Calculated properties

α-cristobalite SiO2 | CHGNet 0.3.0 (machine-learned potential) | energy relative to the Cc structure 1.17 meV/atom
zinc-blende SiGe | GGA-PBEsol | energy relative to the Cc structure 4.85 meV/atom
Al2PAs [Cm, monoclinic] | PBE+D3(BJ) (remark: doubtful: it includes the strain energy of another functional's geometry) | energy relative to the Cc structure 0.58 meV/atom
Janus SnSSe [P3m1, trigonal] | LDA (VWN) (remark: doubtful: it includes the strain energy of another functional's geometry) | energy relative to the Cc structure -107.4 meV/atom